Computed values

[DFT-r2SCAN] triclinic Ga23O27N5 [P1]: electrons per atom (filled shells, Ga 4s) = 0.6, band centre from the valence band top (filled shells, Ga 4s) = -6.93 eV, electrons per atom (filled shells, Ga 4p) = 0.8, band centre from the valence band top (filled shells, Ga 4p) = -4.70 eV, electrons per atom (filled shells, O 2p) = 4.9, band centre from the valence band top (filled shells, O 2p) = -4.04 eV